{"compound": "ZrPd2Pt", "space_group": "Cmcm", "method": "DFT (r2SCAN)", "energy release (−ΔE) on reactive uptake of N₂ [eV per molecule]": 1.82, "N₂ uptake by weight in the first reaction step [%]": 0.7}
{"compound": "Ca2CuSnGeAs", "space_group": "R3m", "method": "DFT (r2SCAN)", "energy release (−ΔE) on reactive uptake of N₂ [eV per molecule]": 1.54, "N₂ uptake by weight in the first reaction step [%]": 6.8}
{"compound": "Li3Pt6Al", "space_group": "Cmmm", "method": "DFT (r2SCAN)", "energy release (−ΔE) on reactive uptake of N₂ [eV per molecule]": 1.68, "N₂ uptake by weight in the first reaction step [%]": 1.1}
{"compound": "orthorhombic Sr₂AgGe", "space_group": "Amm2", "method": "r2SCAN+rVV10", "energy release (−ΔE) on reactive uptake of N₂ [eV per molecule]": 2.60}
{"compound": "Ca2Cu2Si", "space_group": "C2/c", "method": "DFT (r2SCAN)", "energy release (−ΔE) on reactive uptake of N₂ [eV per molecule]": 4.62, "N₂ uptake by weight in the first reaction step [%]": 9.4}
{"compound": "tetragonal LiPt₂Al", "space_group": "I4/mmm", "method": "DFT (r2SCAN)", "energy release (−ΔE) on reactive uptake of N₂ [eV per molecule]": 1.67, "N₂ uptake by weight in the first reaction step [%]": 3.3}
{"compound": "Zr2Ir3Pt3", "space_group": "P63/mmc", "method": "DFT (r2SCAN)", "energy release (−ΔE) on reactive uptake of N₂ [eV per molecule]": 1.51, "N₂ uptake by weight in the first reaction step [%]": 1.4}
{"compound": "tetragonal ZrRh₂Pt", "space_group": "P4/mmm", "method": "DFT (r2SCAN)", "energy release (−ΔE) on reactive uptake of N₂ [eV per molecule]": 1.93, "N₂ uptake by weight in the first reaction step [%]": 0.9}
{"compound": "orthorhombic YPtGe", "space_group": "Imm2", "method": "DFT (r2SCAN)", "energy release (−ΔE) on reactive uptake of N₂ [eV per molecule]": 2.50, "N₂ uptake by weight in the first reaction step [%]": 2.0}
{"compound": "rock-salt LaSb", "space_group": "Fm-3m", "method": "DFT (r2SCAN)", "energy release (−ΔE) on reactive uptake of N₂ [eV per molecule]": 0.51, "N₂ uptake by weight in the first reaction step [%]": 2.0}
{"compound": "orthorhombic Sr₂PtGe", "space_group": "Amm2", "method": "r2SCAN+rVV10", "energy release (−ΔE) on reactive uptake of N₂ [eV per molecule]": 2.75}
{"compound": "hexagonal SrIn₂", "space_group": "P6₃/mmc", "method": "DFT (r2SCAN)", "energy release (−ΔE) on reactive uptake of N₂ [eV per molecule]": 0.45, "N₂ uptake by weight in the first reaction step [%]": 8.8}